[r²SCAN] Ag2InGeS4 in I-4, #82: 4d-projected local density of states at the Fermi level per eV per silver atom = 0.068, 5s-projected local density of states at the Fermi level per eV per indium atom = 0.090, 5p-projected local density of states at the Fermi level per eV per indium atom = 0.13, 4s-projected local density of states at the Fermi level per eV per germanium atom = 0.82, 4p-projected local density of states at the Fermi level per eV per germanium atom = 0.031, 3p-projected local density of states at the Fermi level per eV per sulfur atom = 0.44
[r²SCAN] Sr2NiAuN in P4/mmm, #123: 4d-projected local density of states at the Fermi level per eV per strontium atom = 0.36, 3d-projected local density of states at the Fermi level per eV per nickel atom = 0.74, 5d-projected local density of states at the Fermi level per eV per gold atom = 0.023, 2p-projected local density of states at the Fermi level per eV per nitrogen atom = 0.37
[r²SCAN] Sr2PtGa in P21/m, #11: 4d-projected local density of states at the Fermi level per eV per strontium atom = 0.39, 5d-projected local density of states at the Fermi level per eV per platinum atom = 0.22, 4s-projected local density of states at the Fermi level per eV per gallium atom = 0.031, 4p-projected local density of states at the Fermi level per eV per gallium atom = 0.72
[r²SCAN] Ta4W3Mn in P4/mmm: 5d-projected local density of states at the Fermi level per eV per tantalum atom = 0.31, 5d-projected local density of states at the Fermi level per eV per tungsten atom = 0.55, 3d-projected local density of states at the Fermi level per eV per manganese atom = 0.42
[r²SCAN] La2Cu2Zn15 in R-3m: 5d-projected local density of states at the Fermi level per eV per lanthanum atom = 1.03, 4f-projected local density of states at the Fermi level per eV per lanthanum atom = 0.11, 3d-projected local density of states at the Fermi level per eV per copper atom = 0.082, 3d-projected local density of states at the Fermi level per eV per zinc atom = 0.008
[r2SCAN+rVV10] Ba5P9 in Fdd2, #43: 5d-projected local density of states at the Fermi level per eV per barium atom = 0.13, 3p-projected local density of states at the Fermi level per eV per phosphorus atom = 0.21
[r²SCAN] Mg4Pt7Ge6 in Im-3m: 5d-projected local density of states at the Fermi level per eV per platinum atom = 0.22, 4s-projected local density of states at the Fermi level per eV per germanium atom = 0.093, 4p-projected local density of states at the Fermi level per eV per germanium atom = 0.24
[r²SCAN] Y3ScIn2 in Cmmm, #65: 4d-projected local density of states at the Fermi level per eV per yttrium atom = 0.66, 3d-projected local density of states at the Fermi level per eV per scandium atom = 1.41, 5s-projected local density of states at the Fermi level per eV per indium atom = 0.017, 5p-projected local density of states at the Fermi level per eV per indium atom = 0.35
[r²SCAN] ThCo2Sn2 in P4/nmm, #129: 6d-projected local density of states at the Fermi level per eV per thorium atom = 0.58, 5f-projected local density of states at the Fermi level per eV per thorium atom = 0.25, 3d-projected local density of states at the Fermi level per eV per cobalt atom = 0.66, 5s-projected local density of states at the Fermi level per eV per tin atom = 0.031, 5p-projected local density of states at the Fermi level per eV per tin atom = 0.22
[r2SCAN+rVV10] La4BiTeS2 in Imma, #74: 3p-projected local density of states at the Fermi level per eV per sulfur atom = 0.041
[r²SCAN] ScZrCu4Ga2 in P-6m2, #187: 3d-projected local density of states at the Fermi level per eV per scandium atom = 0.61, 4d-projected local density of states at the Fermi level per eV per zirconium atom = 0.71, 3d-projected local density of states at the Fermi level per eV per copper atom = 0.10, 4s-projected local density of states at the Fermi level per eV per gallium atom = 0.014, 4p-projected local density of states at the Fermi level per eV per gallium atom = 0.38
[r²SCAN] YAmN2 in R-3m: 4d-projected local density of states at the Fermi level per eV per yttrium atom = 0.17, 6d-projected local density of states at the Fermi level per eV per americium atom = 0.12, 5f-projected local density of states at the Fermi level per eV per americium atom = 1.36, 2p-projected local density of states at the Fermi level per eV per nitrogen atom = 0.13
[r2SCAN+rVV10] Ba2LaYS4 in P2/m, #10: 5d-projected local density of states at the Fermi level per eV per barium atom = 0.53, 5d-projected local density of states at the Fermi level per eV per lanthanum atom = 0.76, 4f-projected local density of states at the Fermi level per eV per lanthanum atom = 0.12, 4d-projected local density of states at the Fermi level per eV per yttrium atom = 0.67, 3p-projected local density of states at the Fermi level per eV per sulfur atom = 0.049
[r²SCAN] SrGa in Cmcm: 4d-projected local density of states at the Fermi level per eV per strontium atom = 0.68, 4s-projected local density of states at the Fermi level per eV per gallium atom = 0.025, 4p-projected local density of states at the Fermi level per eV per gallium atom = 0.94
[r²SCAN] CaAg3Au2 in C2/m, #12: 3d-projected local density of states at the Fermi level per eV per calcium atom = 0.29, 4d-projected local density of states at the Fermi level per eV per silver atom = 0.035, 5d-projected local density of states at the Fermi level per eV per gold atom = 0.050
[r²SCAN] MgRhPd2B in P4/mmm, #123: 4d-projected local density of states at the Fermi level per eV per rhodium atom = 0.070, 4d-projected local density of states at the Fermi level per eV per palladium atom = 0.034, 2p-projected local density of states at the Fermi level per eV per boron atom = 0.019